First-principles data

| crystal | symmetry | case | method | remark | result | experimental value |
|---|---|---|---|---|---|---|
| 4H-SiC | - | As incorporated on the C sublattice (AsC), 4H phase, 1×10²⁰ cm⁻³ defects on C h sites, charge state +1, without free-carrier scattering, orientationally averaged | PBEsol (partly with r2SCAN force constants) + T-matrix and Boltzmann transport | the same calculation in r2SCAN missed its lab check on dopants that give free carriers; the defect's scattering is probably a little low | phonon thermal conductivity at 200 K 284 W/m·K; phonon thermal conductivity at 400 K 128 W/m·K; phonon thermal conductivity at 600 K 87.6 W/m·K | - |
| w-AlN | - | Si incorporated on the N sublattice (SiN), q = -1, defect density 1×10²⁰ cm⁻³, without phonon-carrier scattering, orientational average | r2SCAN + T-matrix and Boltzmann transport | this method missed its lab check on dopants that give free carriers; the defect's scattering is probably a little low; the change in the bonds probably reaches beyond the atoms calculated | phonon thermal conductivity at 200 K 218 W/m·K; phonon thermal conductivity at 400 K 113 W/m·K; phonon thermal conductivity at 600 K 80.0 W/m·K | - |
| MgO | #225 | Ag incorporated on the Mg sublattice (AgMg), q = -1, n_def = 1 × 10²⁰ cm⁻³, no scattering by free carriers | r2SCAN + T-matrix and Boltzmann transport | this method missed its lab check on dopants that give free carriers; the defect's scattering is probably a little low | phonon thermal conductivity at 200 K 55.8 W/m·K; phonon thermal conductivity at 400 K 30.5 W/m·K; phonon thermal conductivity at 600 K 20.4 W/m·K | - |
| ZnInGaO4 | #160 | Fe incorporated on the Ga sublattice (FeGa), ordered approximant, 1e20 defects/cc, each with charge +1 and 4 unpaired e⁻, excl. free-carrier scattering, directional avg. | r2SCAN + T-matrix and Boltzmann transport | this method missed its lab check on dopants that give free carriers; the defect's scattering is probably a little low; leaves out scattering by the defect's spin or reorientation; the change in the bonds probably reaches beyond the atoms calculated; the real, disordered material conducts heat much less well | phonon thermal conductivity at 200 K 41.2 W/m·K; phonon thermal conductivity at 400 K 16.8 W/m·K; phonon thermal conductivity at 600 K 10.6 W/m·K | - |
| zinc-blende InP | - | H interstitial (H_i), q = -1, n_def = 1 × 10²⁰ cm⁻³, no scattering by free carriers | HSE06 (partly with r2SCAN force constants) + T-matrix and Boltzmann transport | the same calculation in r2SCAN missed its lab check on dopants that give free carriers; the defect's scattering is probably a little low; rough, as an atom is too loosely held to be harmonic; rough, as it relaxed to another structure than r2SCAN's; that move may be an artifact of one k-point | phonon thermal conductivity at 200 K 25.9 W/m·K; phonon thermal conductivity at 400 K 17.3 W/m·K; phonon thermal conductivity at 600 K 12.8 W/m·K | - |
| C | #227 | Ti interstitial (Ti_i), defect conc. 1E20/cm³, charge 0 | r2SCAN + T-matrix and Boltzmann transport | this method missed its lab check | phonon thermal conductivity at 200 K 979 W/m·K; phonon thermal conductivity at 400 K 376 W/m·K; phonon thermal conductivity at 600 K 309 W/m·K | - |
| monoclinic HfO2 | #14 | Mo incorporated on the Hf sublattice (MoHf), q = +2, defect density 1×10²⁰ cm⁻³, without phonon-carrier scattering, orientational average | HSE06 (partly with r2SCAN force constants) + T-matrix and Boltzmann transport | the same calculation in r2SCAN missed its lab check on dopants that give free carriers; the defect's scattering is probably a little low; the host's anharmonic force constants fit less well than usual | phonon thermal conductivity at 200 K 17.5 W/m·K; phonon thermal conductivity at 400 K 8.68 W/m·K; phonon thermal conductivity at 600 K 5.99 W/m·K | - |
| zinc-blende AlAs | - | - | r2SCAN + Boltzmann transport (3- and 4-phonon and isotope scattering) | only informally compared with measurements | phonon thermal conductivity at 200 K 174 W/m·K; phonon thermal conductivity at 300 K 101 W/m·K; phonon thermal conductivity at 400 K 68.9 W/m·K; phonon thermal conductivity at 600 K 40.1 W/m·K | thermal conductivity 0.8 W/(cm K) (300 K) |
| cubic GaAs | - | Cr incorporated on the Ga sublattice (CrGa), charge state -1, 4 unpaired electrons, free-carrier scattering neglected, defect concentration 1 × 10²⁰ cm⁻³ | HSE06 (partly with r2SCAN force constants) + T-matrix and Boltzmann transport | the same calculation in r2SCAN missed its lab check on dopants that give free carriers; the defect's scattering is probably a little low; leaves out scattering by the defect's spin or reorientation; rough, as its electronic state depends on the k-points | phonon thermal conductivity at 200 K 24.1 W/m·K; phonon thermal conductivity at 400 K 14.9 W/m·K; phonon thermal conductivity at 600 K 10.8 W/m·K | - |
| wurtzite BeO | P63mc | Ga on Be's site, charge +1, no free-carrier scattering, 1e20 defects/cm³, averaged over directions | PBEsol (partly with r2SCAN force constants) + T-matrix and Boltzmann transport | the same calculation in r2SCAN missed its lab check on dopants that give free carriers; the defect's scattering is probably a little low | phonon thermal conductivity at 200 K 234 W/m·K; phonon thermal conductivity at 400 K 147 W/m·K; phonon thermal conductivity at 600 K 103 W/m·K | - |
| zinc-blende AlP | - | Y incorporated on the Al sublattice (YAl), defect conc. 1E20/cm³, charge 0 | HSE06 (partly with r2SCAN force constants) + T-matrix and Boltzmann transport | the same calculation in r2SCAN missed its lab check; from a small supercell, whose images affect the defect strongly | phonon thermal conductivity at 200 K 58.6 W/m·K; phonon thermal conductivity at 400 K 34.7 W/m·K; phonon thermal conductivity at 600 K 24.9 W/m·K | - |
| bixbyite In2O3 | #206 | N incorporated on the O sublattice (NO), 1 × 10²⁰ cm⁻³ neutral defects, each with 1 unpaired spin | HSE06 (partly with r2SCAN force constants) + T-matrix and Boltzmann transport | the same calculation in r2SCAN missed its lab check; leaves out scattering by the defect's spin or reorientation | phonon thermal conductivity at 200 K 20.2 W/m·K; phonon thermal conductivity at 400 K 8.92 W/m·K; phonon thermal conductivity at 600 K 6.04 W/m·K | - |
| α-Al2O3 | - | Cd incorporated on the Al sublattice (CdAl), q = -1, defect density 1×10²⁰ cm⁻³, without phonon-carrier scattering, orientational average | r2SCAN + T-matrix and Boltzmann transport | this method missed its lab check on dopants that give free carriers; the defect's scattering is probably a little low; may not be converged in the phonon mesh | phonon thermal conductivity at 200 K 44.5 W/m·K; phonon thermal conductivity at 400 K 21.0 W/m·K; phonon thermal conductivity at 600 K 14.4 W/m·K | - |
| zinc-blende BP | #216 | Cr incorporated on the B sublattice (CrB), neutral defect with 3 unpaired electrons, concentration 1 × 10²⁰ cm⁻³ | PBEsol (partly with r2SCAN force constants) + T-matrix and Boltzmann transport | the same calculation in r2SCAN missed its lab check; leaves out scattering by the defect's spin or reorientation; rough, as its electronic state depends on the k-points; sensitive to a small gap between the defect's levels | phonon thermal conductivity at 200 K 110 W/m·K; phonon thermal conductivity at 400 K 76.5 W/m·K; phonon thermal conductivity at 600 K 60.8 W/m·K | - |
| zinc-blende InAs | - | indium monovacancy (V_In), q = -3, n_def = 1 × 10²⁰ cm⁻³, no scattering by free carriers | HSE06 (partly with r2SCAN force constants) + T-matrix and Boltzmann transport | the same calculation in r2SCAN missed its lab check on dopants that give free carriers; the defect's scattering is probably a little low; from a small supercell, whose images affect the defect strongly; a lower structure may have been missed; this charge state may not be the stable one | phonon thermal conductivity at 200 K 12.4 W/m·K; phonon thermal conductivity at 400 K 7.70 W/m·K; phonon thermal conductivity at 600 K 5.70 W/m·K | - |
| zinc-blende Ge0.5Si0.5 | - | Pt incorporated on the Ge sublattice (PtGe), ordered cell, neutral defect density 1e20 cm⁻³ | r2SCAN + T-matrix and Boltzmann transport | this method missed its lab check; rough, as its electronic state depends on the k-points; the real, disordered material conducts heat much less well; rough, as an atom is too loosely held to be harmonic | phonon thermal conductivity at 200 K 20.0 W/m·K; phonon thermal conductivity at 400 K 17.2 W/m·K; phonon thermal conductivity at 600 K 14.9 W/m·K | - |
| diamond-cubic Ge | Fd-3m | Re on Ge's site, charge -1, no free-carrier scattering, 1e20 defects/cm³ | PBEsol (partly with r2SCAN force constants) + T-matrix and Boltzmann transport | the same calculation in r2SCAN missed its lab check on dopants that give free carriers; the host's gap nearly or wholly closes in this functional | phonon thermal conductivity at 200 K 44.3 W/m·K; phonon thermal conductivity at 400 K 24.3 W/m·K; phonon thermal conductivity at 600 K 16.6 W/m·K | - |
| wurtzite ZnO | #186 | Cu interstitial (Cu_i), q = +1, defect density 1×10²⁰ cm⁻³, without phonon-carrier scattering, orientational average | HSE06 (partly with r2SCAN force constants) + T-matrix and Boltzmann transport | the same calculation in r2SCAN missed its lab check on dopants that give free carriers; the defect's scattering is probably a little low | phonon thermal conductivity at 200 K 48.3 W/m·K; phonon thermal conductivity at 400 K 24.8 W/m·K; phonon thermal conductivity at 600 K 16.6 W/m·K | - |
| rutile SnO2 | - | Fe interstitial (Fe_i), defect conc. 1E20/cm3, q = +3, 5 unpaired e⁻, directional avg., excl. free-carrier scattering | r2SCAN + T-matrix and Boltzmann transport | this method missed its lab check on dopants that give free carriers; the defect's scattering is probably a little low; leaves out scattering by the defect's spin or reorientation | phonon thermal conductivity at 200 K 36.5 W/m·K; phonon thermal conductivity at 400 K 20.9 W/m·K; phonon thermal conductivity at 600 K 15.0 W/m·K | - |
| diamond cubic Si | - | substitutional As (AsSi), q = +1, n_def = 1 × 10²⁰ cm⁻³, no scattering by free carriers | HSE06 (partly with r2SCAN force constants) + T-matrix and Boltzmann transport | the same calculation in r2SCAN missed its lab check on dopants that give free carriers | phonon thermal conductivity at 200 K 164 W/m·K; phonon thermal conductivity at 400 K 81.3 W/m·K; phonon thermal conductivity at 600 K 55.0 W/m·K | - |
| β-Ga2O3 | C2/m | N on O's site, threefold (two tetrahedral Ga neighbors) O site, charge -1, no free-carrier scattering, 1e20 defects/cm³, averaged over directions | r2SCAN + T-matrix and Boltzmann transport | this method missed its lab check on dopants that give free carriers; the defect's scattering is probably a little low | phonon thermal conductivity at 200 K 30.2 W/m·K; phonon thermal conductivity at 400 K 13.1 W/m·K; phonon thermal conductivity at 600 K 8.45 W/m·K | - |
| zinc-blende GaP | #216 | phosphorus monovacancy (V_P), q = +3, n_def = 1 × 10²⁰ cm⁻³, no scattering by free carriers | r2SCAN + T-matrix and Boltzmann transport | this method missed its lab check on dopants that give free carriers; the defect's scattering is probably a little low; a lower structure may have been missed; this charge state may not be the stable one | phonon thermal conductivity at 200 K 37.6 W/m·K; phonon thermal conductivity at 400 K 22.2 W/m·K; phonon thermal conductivity at 600 K 16.4 W/m·K | - |
| cubic BAs | - | C interstitial (C_i), defect charge +1, spin moment 1 μ_B, 1×10²⁰ defects per cm³, phonon-electron scattering not included | r2SCAN + T-matrix and Boltzmann transport | this method missed its lab check on dopants that give free carriers; leaves out scattering by the defect's spin or reorientation | phonon thermal conductivity at 200 K 206 W/m·K; phonon thermal conductivity at 400 K 135 W/m·K; phonon thermal conductivity at 600 K 107 W/m·K | - |
| BN | #216 | Mg incorporated on the B sublattice (MgB), q = -1, n_def = 1 × 10²⁰ cm⁻³, no scattering by free carriers | HSE06 (partly with r2SCAN force constants) + T-matrix and Boltzmann transport | the same calculation in r2SCAN missed its lab check on dopants that give free carriers; the defect's scattering is probably a little low | phonon thermal conductivity at 200 K 780 W/m·K; phonon thermal conductivity at 400 K 340 W/m·K; phonon thermal conductivity at 600 K 278 W/m·K | - |